AlICl6 [P21], Cl vacancy, site 2a at 0.2 0.04 0.32, in equilibrium with the phases into which the crystal would decompose / r2SCAN+rVV10 with HSE06 band edges / formation energy at the VBM for charge state +1: 0.08 eV / formation energy at the VBM for charge state 0: 1.33 eV / formation energy at the VBM for charge state -1: 2.59 eV
tetragonal ordered Mg0.5Cd0.25Zn0.25Se [I-42m], selenium vacancy (VSe), at the chemical potential limit most favorable to the defect / r2SCAN+rVV10 with HSE06 band edges / formation energy at the VBM for charge state +2: -0.52 eV / formation energy at the VBM for charge state +1: 1.10 eV / formation energy at the VBM for charge state 0: 2.22 eV / formation energy at the VBM for charge state -1: 5.15 eV / formation energy at the VBM for charge state -2: 8.19 eV
cubic ordered AlSb0.75As0.25 [P-43m], arsenic antisite on the antimony site (AsSb), at the chemical potential limit most favorable to the defect / r2SCAN+rVV10 with HSE06 band edges / formation energy at the VBM for charge state 0: 0.04 eV
wurtzite ZnS [P6_3mc], indium-for-zinc substitution (InZn), at the chemical potential limit most favorable to the defect / r2SCAN with HSE06 band edges / formation energy at the VBM for charge state +1: -1.48 eV / formation energy at the VBM for charge state -1: 4.64 eV